First-principles data

Calculations on Al substituting for Si in Sc4Ir7Si6 [Im-3m] (1 in 12) with DFT (PBE) yield an a-axis lattice constant of 8.077 Å, an average bond length at the dopant site (5 nearest neighbors) of 2.595 Å and a change in cell volume per atom of 0.467 %.

With DFT (PBEsol), we obtain for Ag3Al4 [R3m] an a-axis lattice constant of 2.917 Å, a c lattice constant of 46.35 Å, a density ρ of 6.293 g/cm^3, a nearest-neighbor distance averaged over all atoms of 2.745 Å and a separation of the closest pair of atoms of 2.727 Å.